First-principles data

- 3R-MoS2 (space group R3m), interstitial P: r2SCAN+rVV10 with HSE06 band edges (remark: a lower state may be missing) transition level above valence band (0/-1) 0.23 eV, transition level below conduction band (0/-1) 1.20 eV
- gas-phase reaction B(hmds)3 → B(hmds)2 + hmds, hmds: bis(trimethylsilyl)amido: a collision-limit estimate on r2SCAN-D4//PBE0-D3(BJ) (remark: not checked against measurements) log10 of an upper bound on the high-pressure rate constant in s⁻¹ (200 °C) -18.0, log10 of an upper bound on the high-pressure rate constant in s⁻¹ (300 °C) -10.5, log10 of an upper bound on the high-pressure rate constant in s⁻¹ (400 °C) -5.2